Calculated properties

Compound	Symmetry	Functional	Result
Gd4GaSbS9	No. 41	r²SCAN	average partial charge on gadolinium by Bader partitioning 1.95 e; average partial charge on gallium by Bader partitioning 1.34 e; average partial charge on antimony by Bader partitioning 1.23 e; average partial charge on sulfur by Bader partitioning -1.15 e
Pb5SnCl12	No. 12	r2SCAN+rVV10	average partial charge on lead by Bader partitioning 1.35 e; average partial charge on tin by Bader partitioning 1.36 e; average partial charge on chlorine by Bader partitioning -0.67 e
Mn2Ga5	P4/mbm	r²SCAN	average partial charge on manganese by Bader partitioning 0.30 e; average partial charge on gallium by Bader partitioning -0.12 e
NbMoTe4	No. 12	r2SCAN+rVV10	average partial charge on niobium by Bader partitioning 1.23 e; average partial charge on molybdenum by Bader partitioning 0.76 e; average partial charge on tellurium by Bader partitioning -0.50 e